Computed values

When a C atom (in C7H9O2Si; bonded to 3 H and O) of the adsorbed product of the step O-SiPh(OMe)2* + H2O → O-SiPh(OH)(OMe)* + MeOH (earlier: SiPh(OMe)3 binds at O-H and loses OMe as MeOH) on amorphous SiO2 bearing 4.1 OH groups per square nanometer (coverage = 0.69/nm2) is calculated with r2SCAN+rVV10 (remark: one small patch, and a learned potential made the glass; the surface is metastable, as it has a lower form; the product may have lower forms), the d(C–H) is 1.09 Å, the d(C–O) is 1.43 Å and the height along the surface normal, measured from the adsorbate-free slab's topmost heavy atom is 2.5 Å.